HSE06 ΔSCF predicts that a Si atom (bonded to 1 O at 1.71 Å and 3 Si at 2.33 to 2.41 Å; 4.4 Å from the defect's centre; 2.7 Å into the Si from the interface) at a regular Si-Si bond with added H (charge +1; 1.9 Å into the Si from the interface) in a stack of SiO2 on Si(001) (model 2) (remark: atoms' shifts narrowly missed their lab check; one small model of the interface; the frozen core made Si's shifts 12% too large in test molecules) has a ΔBE(Si 2p) vs. the interior mean of defect-free Si of 1.42 eV.